DFT results

[r2SCAN+rVV10] CsTi28B32O8N8 (space group P3m1): ρ = 4.38 g cm⁻³, energy relative to competing phases = 58 meV/atom, cohesive energy Ec = 6.83 eV atom⁻¹, density of states at the Fermi level = 0.28 per eV per atom